First-principles data

## amorphous HfO₂/amorphous SiO₂ heterostructure, O atom (bonded to 1 H at 0.96 Å, 1 Si at 1.67 Å and 1 Hf at 2.23 Å; bonded to the added H; 1.6 Å into the amorphous SiO2 from the interface) at interstitial H (charge +1; 2.1 Å into the amorphous SiO2 from the interface) in a stack
r²SCAN ΔSCF on HSE06 geometries results
remark: atoms' shifts narrowly missed their lab check; one small model of the interface; not converged with the cell's size
O 1s chemical shift relative to the same atom in the absence of the defect: 3.59 eV

## NiSi(010) (clean surface, Pnma indexing, b = shortest axis), O atom (bonded to 2 Si of the surface) of adsorbed atomic O, surface coverage 0.89 nm⁻²
r²SCAN ΔSCF on r²SCAN+rVV10 geometries results
remark: not checked against measurements; the thin slab distorts; the surface is metastable, as it has a lower form; a bond of the surface opens
ΔBE(O 1s) vs. O bonded to 2 H in gas-phase H₂O, after adding the work function Φ of the adsorbate-free surface: -4.77 eV
initial-state O 1s CLS vs O bonded to 2 H in H₂O(g), after adding Φ of the adsorbate-free surface: 0.52 eV
screening contribution ΔE_scr to the O 1s XPS shift from O with 2 H nearest neighbours in H₂O vapour, after adding the surface's pre-adsorption work function: -5.29 eV

## uncovered (110) face of molybdenum, O atom (bonded to H and C, and to Mo of the surface) of intact adsorbed acetic acid, surface coverage 0.89 nm⁻²
r²SCAN ΔSCF on r²SCAN+rVV10 geometries results
remark: not checked against measurements
XPS chemical shift of O 1s vs. O bonded to H and C in the free AcOH molecule, corrected by adding the adsorbate-free surface's work function: -1.97 eV
initial-state part of the O 1s shift (relative to O bonded to H and C in gaseous AcOH, after adding the adsorbate-free surface's work function): 1.27 eV
final-state (screening) part of the O 1s shift (relative to O bonded to H and C in gaseous AcOH, after adding the adsorbate-free surface's work function): -3.24 eV

## SiO2 on Si(001) (model 3), O atom (bonded to 2 Si at 1.63 to 1.66 Å with an angle of 130°; 3.4 Å from the defect's centre; 0.8 Å into the amorphous SiO2 from the interface) at a Si dangling bond (backed by three Si) (charge 0; spin moment 1 μB; 0.9 Å into the Si from the interface) in a stack
r²SCAN ΔSCF on HSE06 geometries results
remark: atoms' shifts narrowly missed their lab check; one small model of the interface; the mean of any spin-split line
O 1s BE shift (reference: mean peak position inside the amorphous SiO₂, defect absent): -1.12 eV

## low-density non-crystalline InGaZnO₄ (mass density 5.24 g/cm³), O atom (neighbours Ga at 1.87 Å (which has 4 O), Zn at 2.08 Å (4 O), Zn at 2.13 Å (4 O), In at 2.19 Å (6 O)), no defects, quench #2
HSE06 ΔSCF on r²SCAN geometries results
remark: not checked against measurements; a learned potential made the glass
ΔBE(O 1s) relative to the O mean in the defect-free film: 0.23 eV

## hydroxylated α-cristobalite SiO₂(101) (single silanols, 4.9 OH/nm²), O atom (in a molecule with no bond to the surface; bonded to C; one of 2 alike) of intact adsorbed CoCp(CO)2, surface coverage 0.61 nm⁻²
HSE06 ΔSCF on r²SCAN+rVV10 geometries results
remark: not checked against measurements
core-level O 1s binding-energy shift (relative to O bonded to C in gaseous CoCp(CO)2): 0.38 eV

## amorphous In-Ga-Zn oxide (In:Ga:Zn = 5:1:6), O atom (neighbours Zn at 1.93 Å (which has 4 O), Zn at 2.10 Å (4 O), In at 2.13 Å (5 O), In at 2.42 Å (4 O); 3.05 Å from the defect) at an O vacancy holding one H (charge -1; as H on metal; the missing O was bonded to 2 In and 2 Zn; nearest metals In at 1.6 Å, In at 1.9 Å, In at 2.5 Å, Zn at 2.5 Å and Zn at 2.8 Å)
HSE06 ΔSCF on r²SCAN geometries results
remark: not checked against measurements; a learned potential made the glass; it may ionize in a larger cell; metals trap two of the electrons, and in HSE06 such forms are almost never as stable as charge +1; includes a lasting rearrangement of the glass; without the cell's charged background, about 0.2 eV higher per unit of positive charge
ΔBE(O 1s) relative to the O mean in the defect-free film: -0.53 eV

## uncovered (111) face of iridium, O atom (bonded to S, and to Ir of the surface) of intact adsorbed SO2, surface coverage 0.98 nm⁻²
PBEsol ΔSCF on r²SCAN+rVV10 geometries results
remark: not checked against measurements
O 1s XPS chemical shift referenced to O bonded to S in the free SO₂ molecule after addition of the adsorbate-free surface's work function: -3.85 eV

## amorphous In-Ga-Zn oxide (In:Ga:Zn = 2:1:3), O atom (neighbours Zn at 1.86 Å (which has 3 O), In at 2.15 Å (6 O), In at 2.17 Å (6 O), In at 2.31 Å (5 O); 2.54 Å from the defect) at an O vacancy (charge 0; the missing O was bonded to 2 In, 1 Ga and 1 Zn; nearest metals Ga at 1.7 Å, In at 2.1 Å, In at 2.4 Å, Zn at 2.7 Å and Zn at 2.9 Å)
r²SCAN ΔSCF results
remark: not checked against measurements; a learned potential made the glass; it may ionize in a larger cell
ΔBE(O 1s) relative to the O mean in the defect-free film: 0.28 eV

## uncovered (111) face of rhodium, O atom (in CO; bonded to C) of reacted COS (split into CO (on Rh) and S (on Rh)), surface coverage 1.01 nm⁻²
PBEsol ΔSCF on r²SCAN+rVV10 geometries results
remark: not checked against measurements; other products may be lower
O 1s XPS chemical shift referenced to O bonded to C in the free COS molecule after addition of the adsorbate-free surface's work function: -4.71 eV

## uncovered (110) face of tungsten, O atom (bonded to C and Hf) of intact adsorbed Hf(OMe)4, surface coverage 0.88 nm⁻²
RPBE ΔSCF on r²SCAN+rVV10 geometries results
remark: not checked against measurements
core-level O 1s binding-energy shift (relative to O bonded to C and Hf in gaseous Hf(OMe)4, after adding the adsorbate-free surface's work function): -0.64 eV

## amorphous HfO₂/amorphous Al₂O₃ heterostructure, O atom (bonded to 1 Al at 1.77 Å and 2 Hf at 2.05 to 2.57 Å; 1.6 Å from the defect's centre; 0.5 Å into the amorphous HfO2 from the interface) at an O vacancy (charge +2; 1.0 Å into the amorphous Al2O3 from the interface) in a stack
r²SCAN ΔSCF on HSE06 geometries results
remark: atoms' shifts narrowly missed their lab check; one small model of the interface; includes a wider rearrangement of the stack
O 1s BE shift (reference: mean peak position inside the amorphous HfO₂, defect absent): 0.59 eV